{"formula": "free pair of neutral silicon and ruthenium atoms", "case": "spin treatment: unrestricted, state: lowest found", "xc": "scalar-relativistic r2SCAN", "Nα − Nβ at R = 1.1 Å": 0.00, "Nα − Nβ at R = 1.2 Å": 0.00, "Nα − Nβ at R = 1.3 Å": 0.00, "Nα − Nβ at R = 1.4 Å": 0.00, "Nα − Nβ at R = 1.5 Å": 2, "Nα − Nβ at R = 1.6 Å": 2}
{"formula": "Σ77 (8-23)[11-2] symmetric tilt grain boundary in CsCl-type RhAl", "xc": "r2SCAN + Landauer transport", "remark": "this method missed its lab check on pure metals' clean boundaries", "RA [fΩ m²]": 2.84, "mean electron reflection probability [%]": 55.6, "ballistic Landauer conductance per unit area [×10¹⁵ S/m²]": 0.1960}